DFT results

At the r2SCAN+rVV10//rev-vdW-DF2 level, Al(CH₃)Cl* dissociation to Al(CH₃)* + Cl* at the (111) surface of molybdenum (remark: the same calculation in rev-vdW-DF2 missed its lab check) shows a forward activation barrier from the adsorbed reactant of 0.24 eV.
According to r2SCAN+rVV10//rev-vdW-DF2, the reaction Ru(dmbd)(CO)3* → Ru(CO)3* + dmbd* on Ru(0001) precovered with 7.5 NH per nm² (1.59 nm² cell, dmbd: 2,3-dimethylbutadiene) (remark: the same calculation in rev-vdW-DF2 missed its lab check on clean surfaces' barriers; a lower path may have been missed; only an estimate, as no saddle converged) has a forward activation barrier from the adsorbed reactant of 1.46 eV and a transition-state energy referenced to the vapour-phase reactant of -2.18 eV.
At the optB88-vdW//rev-vdW-DF2 level, the elementary step O₂* → 2O* on the Rh(111) surface (remark: the same calculation in rev-vdW-DF2 missed its lab check) shows a forward activation barrier from the adsorbed reactant of 0.08 eV and a transition-state energy referenced to the vapour-phase reactant of -1.66 eV.
According to rev-vdW-DF2, the surface reaction C₂H₅_ads → CH₃_ads + CH₂_ads over Ir(211) (remark: this method missed its lab check) has a forward activation barrier from the adsorbed reactant of 1.01 eV.
According to r2SCAN+rVV10//rev-vdW-DF2, chlorine transfer from adsorbed SiCl₂I₂ to the Si-terminated (101̄1) surface of hexagonal MoSi₂ to form adsorbed SiClI₂ (remark: the same calculation in rev-vdW-DF2 missed its lab check; an earlier saddle may be higher) has a forward activation barrier from the adsorbed reactant of 0.52 eV and a transition-state energy referenced to the vapour-phase reactant of -0.13 eV.